Simulation summary

With r2SCAN+U, we obtain for Ni5ZrO4(BO3)2 (Pmc21) (remark: the magnetic order is undecided) a net spin moment of 0.11 μ_B/atom.
With r²SCAN, we obtain for MnRu6Al5 (Cmmm) a shear modulus of 124 GPa and a Young's modulus of elasticity of 313 GPa.